First-principles data

With r2SCAN, we obtain for TiCuIn2 in P4/mmm a reflectance (450 nm) of 42 %, a reflectance (550 nm) of 48 %, a reflectance (633 nm) of 47 % and a reflectance (650 nm) of 46 %.
With r2SCAN+rVV10, we obtain for La₂Bi₂TeSe in P4mm a reflectance (450 nm) of 36 %, a reflectance (550 nm) of 34 %, a reflectance (633 nm) of 28 % and a reflectance (650 nm) of 29 %.
Calculations on Rb₂Sn₂BiP (rubidium tin bismuth phosphide) in P3m1 with r2SCAN+rVV10 yield a reflectance (450 nm) of 39 %, a reflectance (550 nm) of 40 %, a reflectance (633 nm) of 36 % and a reflectance (650 nm) of 35 %.
With r2SCAN, we obtain for Sc6AsP2S3 in C2/m a reflectance (450 nm) of 31 %, a reflectance (550 nm) of 26 %, a reflectance (633 nm) of 22 % and a reflectance (650 nm) of 21 %.
Calculations on Y₃SiS₂ in P3̄m1 with r2SCAN yield a reflectance (450 nm) of 30 %, a reflectance (550 nm) of 34 %, a reflectance (633 nm) of 38 % and a reflectance (650 nm) of 38 %.
With r2SCAN, we obtain for Mg5Ag2In in I4/mcm a reflectance (450 nm) of 85 %, a reflectance (550 nm) of 85 %, a reflectance (633 nm) of 85 % and a reflectance (650 nm) of 84 %.
Calculations on MoPt₂Au intermetallic in P4/mmm with r2SCAN yield a reflectance (450 nm) of 63 %, a reflectance (550 nm) of 62 %, a reflectance (633 nm) of 59 % and a reflectance (650 nm) of 61 %.
With r2SCAN+rVV10, we obtain for YSnSe (yttrium tin selenide) in I4/mmm a reflectance (450 nm) of 41 %, a reflectance (550 nm) of 33 %, a reflectance (633 nm) of 47 % and a reflectance (650 nm) of 50 %.